Computed values

PBEsol on r2SCAN geometries run on clean Al(111) surface after addition of 3.6 Br/nm², recoil ejection of AlBr from the surface, kick along the outward normal to the group AlBr as a whole with ligands that it shared with its neighbours, which has 9 Al-Al and 1 Br-Al bonds to the surface and whose Al lies 2.66 Å below the highest atom, 0.83 nm² cell at 0 K (remark: the same calculation in r2SCAN missed its lab check on differences between elements' cohesive energies) finished: frozen-atom removal energy (to take neutral AlBr far away with every atom frozen) = 2.92 eV
PBEsol on r2SCAN geometries run on initially clean TiN(100) with 8.4 F atoms added per nm², recoil ejection of TiF from the surface, COM kick to TiF along the outward normal, 5 Ti-N bonds to slab, group's Ti at depth 1.77 Å from topmost atom, A_cell = 0.71 nm², T = 0 K (remark: not checked against measurements) finished: frozen-atom removal energy (to take neutral TiF far away with every atom frozen) = 9.14 eV
r²SCAN run on clean Cu(111) surface after addition of 9.1 H/nm², recoil ejection of H from the surface, primary knock-on atom H in the topmost position, 3 H–Cu bonds to the slab, directed along the normal toward vacuum, 0.66 nm² cell, 0 K (remark: this method missed its lab check on differences between elements' cohesive energies) finished: frozen-atom removal energy (to take neutral H far away with every atom frozen) = 2.64 eV
r²SCAN run on rearranged form of amorphous HfO2 with F, then modified (O replaced by 2 F: 1.7 per nm²), recoil ejection of HfF from the surface, kick away from the surface along its normal, on HfF as a whole, 5 Hf-O and 2 Hf-F anchoring bonds, Hf 3.35 Å below the topmost atom, 1.19 nm² cell, 0 K (remark: not checked against measurements; a learned potential made the glass) finished: frozen-atom removal energy (to take neutral HfF far away with every atom frozen) = 20.42 eV
RPBE on r2SCAN geometries run on initially bare Si(100), with buckled dimers (p(2×2)), then modified (added Br: 1.7 per nm²), recoil ejection of SiBr from the surface, kick along the outward normal to the group SiBr as a whole, which has 3 Si-Si bonds to the surface and whose Si lies 2.08 Å below the highest atom, 1.18 nm² cell at 0 K (remark: the same calculation in r2SCAN missed its lab check on differences between elements' cohesive energies) finished: frozen-atom removal energy (to take neutral SiBr far away with every atom frozen) = 5.12 eV